Calculated properties

| Crystal | Symmetry | System | Method | Remark | Result |
|---|---|---|---|---|---|
| HfZrO4 | Pc | defect pair of a substitutional Ti impurity at the Hf site and a substitutional Ga impurity at the Hf site (Ti_Hf–Ga_Hf), polar orthorhombic phase, Hf and Zr in alternate (001) planes, charge 0, spin 1/2, about C1 symmetry, nucleus: O with 1 Hf at 2.10 Å, 1 O at 2.17 Å, 1 Ti at 2.17 Å and 1 Zr at 2.22 Å, 2.17 Å from the atom with the most spin | DD-PBE0 on HSE06 geometries | a lower, rearranged state exists | isotropic ¹⁷O hyperfine coupling a -69.4 MHz; axial ¹⁷O hyperfine coupling b (A∥ = a + 2b) -75.0 MHz; quadrupole coupling eQVzz/h of ¹⁷O -6.55 MHz; net spin on the atom (in its Voronoi cell) 0.467 electrons |
| corundum (Al2O3) | - | defect pair of a substitutional Y impurity at the Al site and a substitutional F impurity at the O site (Y_Al–F_O), charge 0, spin 1/2, about C1 symmetry, nucleus: O with 3 Al at 1.77 to 1.91 Å and 1 Y at 2.22 Å, 2.22 Å from the atom with the most spin | PBEsol on HSE06 geometries | this charge is never the stable one | isotropic ¹⁷O hyperfine coupling a -55.4 MHz; axial ¹⁷O hyperfine coupling b (A∥ = a + 2b) -7.31 MHz; quadrupole coupling eQVzz/h of ¹⁷O 2.58 MHz; net spin on the atom (in its Voronoi cell) 0.066 electrons |
| rutile GeO2 | - | substitutional Cr impurity at the Ge site (Cr_Ge), charge -1, spin 3/2, about D2h symmetry, nucleus: O with 2 Ge at 1.84 Å and 1 Cr at 1.96 Å, 1.96 Å from the atom with the most spin, mean of 2 alike | PBEsol on HSE06 geometries | - | isotropic ¹⁷O hyperfine coupling a 4.67 MHz; axial ¹⁷O hyperfine coupling b (A∥ = a + 2b) -1.13 MHz; quadrupole coupling eQVzz/h of ¹⁷O 7.15 MHz; net spin on the atom (in its Voronoi cell) 0.027 electrons |
| baddeleyite-type HfO2 | - | defect pair of a substitutional W impurity at the Hf site and a substitutional C impurity at the O site (W_Hf–C_O), charge -1, spin 1/2, on the O site with 4 Hf at a mean 2.20 Å, about C1 symmetry, nucleus: O with 1 W at 2.00 Å and 2 Hf at 2.05 to 2.12 Å, 2.0 Å from the atom with the most spin | PBEsol on HSE06 geometries | - | isotropic ¹⁷O hyperfine coupling a 4.65 MHz; axial ¹⁷O hyperfine coupling b (A∥ = a + 2b) -5.02 MHz; quadrupole coupling eQVzz/h of ¹⁷O -2.16 MHz; net spin on the atom (in its Voronoi cell) 0.061 electrons |
| wurtzite ZnO | P63mc | Bi on Zn's site, charge +2, spin 1/2, about C3v symmetry, nucleus: O with 4 Zn at 1.93 to 1.98 Å, 5.3 Å from the atom with the most spin, mean of 3 alike | PBEsol on HSE06 geometries | another electronic state than HSE06's; not a gapped ground state in this method | isotropic ¹⁷O hyperfine coupling a -3.49 MHz; axial ¹⁷O hyperfine coupling b (A∥ = a + 2b) -0.21 MHz; quadrupole coupling eQVzz/h of ¹⁷O -0.32 MHz; net spin on the atom (in its Voronoi cell) 0.008 electrons |
| monoclinic ZrO2 | - | substitutional Mn impurity at the Zr site (Mn_Zr), charge -1, spin 2, about C1 symmetry, nucleus: O with 1 Mn at 1.89 Å and 2 Zr at 2.06 to 2.15 Å, 1.89 Å from the atom with the most spin | HSE | - | isotropic ¹⁷O hyperfine coupling a 1.38 MHz; axial ¹⁷O hyperfine coupling b (A∥ = a + 2b) 2.22 MHz; quadrupole coupling eQVzz/h of ¹⁷O -3.26 MHz; field-gradient asymmetry η 0.26; net spin on the atom (in its Voronoi cell) 0.007 electrons; net s spin on the atom (in its PAW sphere) -0.001 electrons |
| tetragonal SrTiO3 | I4/mcm | substitutional Tc impurity at the Ti site (Tc_Ti), charge +2, spin 1/2, about C1 symmetry, nucleus: O with 1 Tc at 1.97 Å, 1 Ti at 1.98 Å and 2 Sr at 2.71 to 2.75 Å, 1.97 Å from the atom with the most spin | r2SCAN on HSE06 geometries | some of the distortion may be the host's own; in a test radical the isotropic part was over 25% off the all-electron value | isotropic ¹⁷O hyperfine coupling a -6.03 MHz; axial ¹⁷O hyperfine coupling b (A∥ = a + 2b) -8.56 MHz |
| rock-salt MgO | - | defect pair of interstitial H and a substitutional N impurity at the O site (H_i–N_O), charge +1, spin 1/2, about Cs symmetry, nucleus: O with 6 Mg at 2.10 to 2.12 Å, 2.96 Å from the atom with the most spin, mean of 2 alike | DD-PBE0 on HSE06 geometries | - | isotropic ¹⁷O hyperfine coupling a -0.88 MHz; axial ¹⁷O hyperfine coupling b (A∥ = a + 2b) -1.93 MHz; quadrupole coupling eQVzz/h of ¹⁷O 0.30 MHz; net spin on the atom (in its Voronoi cell) 0.009 electrons |
| A-La2O3 | - | substitutional Fe impurity at the La site (Fe_La), charge 0, spin 5/2, about C3v symmetry, nucleus: O with 5 La at 2.41 to 2.82 Å, 3.53 Å from the atom with the most spin, mean of 3 alike | DD-PBE0 on HSE06 geometries | - | isotropic ¹⁷O hyperfine coupling a -0.06 MHz; axial ¹⁷O hyperfine coupling b (A∥ = a + 2b) -0.28 MHz; quadrupole coupling eQVzz/h of ¹⁷O 1.40 MHz; net spin on the atom (in its Voronoi cell) 0.002 electrons |
| InGaZnO4 | P2/m | Tc on Ga's site, Ga and Zn ordered in rows, charge 0, spin 2, about Cs symmetry, nucleus: O with 2 Zn at 1.94 to 1.95 Å, 1 Ga at 2.02 Å and 1 Tc at 2.20 Å, 2.2 Å from the atom with the most spin | HSE | - | isotropic ¹⁷O hyperfine coupling a -22.0 MHz; axial ¹⁷O hyperfine coupling b (A∥ = a + 2b) -2.55 MHz; quadrupole coupling eQVzz/h of ¹⁷O 0.50 MHz; field-gradient asymmetry η 0.02; net spin on the atom (in its Voronoi cell) 0.154 electrons; net s spin on the atom (in its PAW sphere) 0.010 electrons |
| alpha-quartz SiO2 | P3221 | N on O's site next to interstitial Na, charge +1, spin 1/2, about C1 symmetry, nucleus: O with 2 Si at 1.59 to 1.62 Å, 2.74 Å from the atom with the most spin | r2SCAN on HSE06 geometries | in a test radical the isotropic part was over 25% off the all-electron value | isotropic ¹⁷O hyperfine coupling a -1.45 MHz; axial ¹⁷O hyperfine coupling b (A∥ = a + 2b) -2.96 MHz |
| bixbyite In2O3 | - | defect pair of a substitutional Mg impurity at the In site and a substitutional Mg impurity at the In site (Mg_In–Mg_In), charge -1, spin 1/2, on the In site with 6 O at a mean 2.18 Å and the In site with 6 O at a mean 2.19 Å, about C1 symmetry, nucleus: O with 3 In at 2.14 to 2.20 Å and 1 Mg at 2.18 Å, 2.8 Å from the atom with the most spin | DD-PBE0 on HSE06 geometries | this charge is never the stable one | isotropic ¹⁷O hyperfine coupling a -4.30 MHz; axial ¹⁷O hyperfine coupling b (A∥ = a + 2b) -7.16 MHz; quadrupole coupling eQVzz/h of ¹⁷O 3.75 MHz; net spin on the atom (in its Voronoi cell) 0.039 electrons |
| cubic Y2O3 | - | defect pair of interstitial H and a substitutional N impurity at the O site (H_i–N_O), charge +1, spin 1/2, about C1 symmetry, nucleus: O with 4 Y at 2.30 to 2.34 Å, 2.72 Å from the atom with the most spin | HSE | this charge is never the stable one | isotropic ¹⁷O hyperfine coupling a -20.3 MHz; axial ¹⁷O hyperfine coupling b (A∥ = a + 2b) -19.4 MHz; quadrupole coupling eQVzz/h of ¹⁷O -2.06 MHz; field-gradient asymmetry η 0.54; net spin on the atom (in its Voronoi cell) 0.117 electrons; net s spin on the atom (in its PAW sphere) 0.003 electrons |